SrPt2ZnAl (I-4m2) was studied in r²SCAN, where its interband ε2 at 0.5 eV equals 51, its interband ε2 at 0.75 eV equals 36, its interband ε2 at 1 eV equals 25, its interband ε2 at 1.25 eV equals 23, its interband ε2 at 1.5 eV equals 19 and its interband ε2 at 2 eV equals 14.